Calculated properties

ωB97X-D3(BJ) run on the gas-phase silylation InF3 + Si2Cl6 → In(SiCl3)F2 + SiCl3F finished: In-Si distance (new bond in the first product) = 2.51 Å, In-Si Mayer bond order (new bond in the first product) = 0.89, Hirshfeld charge on the In in the first product = 0.68 e, Si-F distance (new bond in the second product) = 1.58 Å, Si-F Mayer bond order (new bond in the second product) = 1.18, Hirshfeld charge on the Si in the second product = 0.42 e